Computed values

Formula  Case  Method  Remark  H_rel (298 K, separated reactants as zero) [kJ/mol]
reactant complex of the gas-phase insertion Ni(tmeda)Cl2 + SiH2 → Ni(SiH2Cl)(tmeda)Cl  triplet; tmeda: tetramethylethylenediamine  PW6B95-D3(BJ)//ωB97X-D3(BJ)  not checked against measurements  -128.1
product-side complex in the gas-phase protolytic ligand exchange ZrF4 + HCl → ZrClF3 + HF  multiplicity = 1  ωB97M-V//ωB97X-D3(BJ)  not checked against measurements  -11.5